Cs2UO2Cl4 [C2/m], neutral Vac_Cl defect, 36-atom cell by r²SCAN -> net spin magnetic moment per cell 1 μ_B, highest spin moment of any atom 0.634 μ_B
strontium tantalum oxide Sr2Ta2O7 [C2/m], Cl_O defect (3-fold site), 1 in 21 by SCAN+rVV10 -> net spin magnetic moment per cell 1.001 μ_B